[r²SCAN] RhNiTa in P6₃/mmc, no. 194: unscreened intraband plasma energy = 2.89 eV, lowest bare plasma energy over all polarisations = 2.80 eV, first (lowest) plasmon energy = 15.57 eV, solar absorptance of an opaque sample = 44 %, T_vis of a 10 nm film = 22 %, hyperbolic window width = 0.00 eV
[r²SCAN] Cu₅PdBaP₂ in P4/mmm, no. 123: electric field gradient V_zz at Ba = -4.38 ×10²¹ V/m², quadrupole asymmetry parameter for barium = 0.00, magnitude of the Ba quadrupole coupling constant = 25.0 MHz, maximum barium nuclear quadrupole resonance (NQR) frequency = 12.5 MHz, electric field gradient V_zz at P = 3.46 ×10²¹ V/m², quadrupole asymmetry parameter for phosphorus = 0.00
[r2SCAN+rVV10] Sr4S3 in R-3m: wavelength of the reflectance dip = 460 nm, dip reflectance = 8 %
[r²SCAN] AlGa₄Au₃Ca₂ in P4̄m2, no. 115: lightness in the CIE L*a*b* color space = 77, redness (a*) = 2, b* coordinate in CIELAB colour space = 2, CIE 1976 a,b chroma = 2
[r²SCAN] AlZnAu in F4̄3m, no. 216: unscreened intraband plasma energy = 8.78 eV, first (lowest) plasmon energy = 3.03 eV, width Δ(ħω) of the transparency band above the plasmon = 0.00 eV, LSPR quality factor −ε′/ε″ (λ = 633 nm) = 4.1, solar absorptance of an opaque sample = 16 %, T_vis of a 10 nm film = 47 %
[r²SCAN] Ti7As2S2 in Imm2: Im ε_inter at ħω = 0.5 eV = 72, Im ε_inter at ħω = 0.75 eV = 57, Im ε_inter at ħω = 1 eV = 42, Im ε_inter at ħω = 1.25 eV = 33, Im ε_inter at ħω = 1.5 eV = 29, Im ε_inter at ħω = 2 eV = 22
[r2SCAN+U] Na2CoH2F8 in C2/m: hull distance = 0.0 meV per atom, mass per unit volume = 3.13 g/cm3
[r2SCAN+U] SnNiTeO₆ in P3̄1c, no. 163: n-type DOS effective mass = 0.30 m_0, CB effective density of states at 300 K = 4.1e+18 per cm³, CB1–CB2 separation within the CBM spin channel = 1.60 eV, effective hole mass = 3.3 m_0, hole DOS mass m_dh = 6.9 m_0, valence-band effective DOS at 300 K = 4.5e+20 per cm³
[r²SCAN] Zr2NH2 in P-3m1: real dielectric function ε_1(633 nm) = -9.9, Im(ε) at 633 nm = 11
[r2SCAN+rVV10] C₈H₁₄Cl₂Cu₂N₄S₂ in P2₁/c, no. 14: ΔE_f = -0.20 eV atom⁻¹
[r2SCAN+U+rVV10] Mn₂SrTl₃Cl₉ in P3̄m1, no. 164: minimum Mn–Cl interatomic distance = 2.45 Å, minimum Sr–Cl interatomic distance = 2.81 Å, minimum Tl–Cl interatomic distance = 3.26 Å
[r²SCAN] NiCu3Ga2 in C2/m: electric field gradient V_zz at Ni = 2.34 ×10²¹ V/m², quadrupole asymmetry parameter for nickel = 0.66, magnitude of the Ni quadrupole coupling constant = 9.15 MHz, maximum nickel nuclear quadrupole resonance (NQR) frequency = 4.90 MHz
[r2SCAN+rVV10] PuInSrBr₆ in P3̄1c, no. 163: net spin moment = 0.56 Bohr magnetons per atom
[r2SCAN+rVV10] GdSbSe in P4/nmm, no. 129: net spin moment = 0.00 Bohr magnetons per atom
[r2SCAN+rVV10] Cs3Rb2InCl6 in C2/m: calculated bandgap = 3.59 eV
[r2SCAN+rVV10] AlAg₂Ba₆ in Fmmm, no. 69: density of states at the Fermi energy = 0.92 per eV per atom
[r²SCAN] SnAu₆Ba₂Sb in C2/m, no. 12: mean atomic volume = 26.8 Å³/atom
[r²SCAN] TiHf₃Sb₂As₂ in P3m1, no. 156: N(E_F) with SOC = 0.28 per eV per atom
[r²SCAN] La3Ir2 in R-3c: electron occupation of the 5d subshell per lanthanum atom = 2.1, occupied La 5d band centre relative to E_F = -2.36 eV, electron occupation of the 4f subshell per lanthanum atom = 0.2, occupied La 4f band centre relative to E_F = -2.15 eV, electron occupation of the 5d subshell per iridium atom = 8.0, occupied Ir 5d band centre relative to E_F = -2.51 eV
[r²SCAN] Mg3Ga2 in P4/mbm: average Mg Bader charge = 1.45 e, average Ga Bader charge = -2.17 e
[r²SCAN] Y6IrCu2 in Immm: plasma energy = 1.94 eV, v_F,rms = 2.07 ×10⁵ m/s, resistivity–mean free path product (ρλ) = 29.5 ×10⁻¹⁶ Ω m², smallest principal plasma frequency = 1.53 eV, ω_p,max = 2.29 eV, figure of merit ρλ along the optimal transport axis = 21.7 ×10⁻¹⁶ Ω m²
[r2SCAN+U] Ti₃CoBa₈Si₈O₃₂ in P4, no. 75: hydrostatic pressure coefficient of the energy gap = 9.0 meV/GPa, calculated dE_g/d ln V = -0.74 eV, logarithmic volume derivative of the magnetic moment = 0.02, bulk modulus (K) = 82.5 GPa
[HSE06] BaCa3S4 in P4/mmm: calculated bandgap = 3.15 eV
[HSE06] InCdBr₂F in P2₁/m, no. 11: calculated minimum direct band gap = 3.47 eV, calculated band gap including spin-orbit coupling = 3.13 eV
[r²SCAN] Rb2TlAlO4 in I-4: hull distance = 60 meV per atom, cohesive energy = 4.21 eV atom⁻¹, mass per unit volume = 5.46 g/cm3, ΔH_f (incl. SOC) = -1.887 eV atom⁻¹
[r²SCAN] Sn₄RuMn in I4/mcm, no. 140: magnitude of m_s(Mn) with SOC = 4.04 Bohr magnetons
[r²SCAN] AuFeTi₂ in P4/mmm, no. 123: resistivity–mean free path product along the worst axis = 26.4 ×10⁻¹⁶ Ω m²
[r²SCAN] PtNiScY in F4̄3m, no. 216: density of states at the Fermi energy = 0.61 per eV per atom
[r2SCAN+rVV10] PaCaBr₆ in C2/m, no. 12: average Ca Bader charge = 1.57 e, average Pa Bader charge = 2.33 e, average Br Bader charge = -0.65 e
[r²SCAN] Ga₇Cu₂La₃ in R3̄m, no. 166: minimum Cu–Ga interatomic distance = 2.52 Å, nearest-neighbour Ga–Ga distance = 2.70 Å, minimum La–Cu interatomic distance = 3.23 Å, minimum La–Ga interatomic distance = 3.27 Å
[r²SCAN] Ir₃La₂Si₅ in Ibam, no. 72: plasma energy = 2.33 eV, v_F,rms = 3.29 ×10⁵ m/s, resistivity–mean free path product (ρλ) = 32.9 ×10⁻¹⁶ Ω m², smallest principal plasma frequency = 2.07 eV, ω_p,max = 2.76 eV, figure of merit ρλ along the optimal transport axis = 25.4 ×10⁻¹⁶ Ω m²
[r2SCAN+rVV10] HgCd3S4 in Pmn21: electron effective mass m* = 0.14 m_0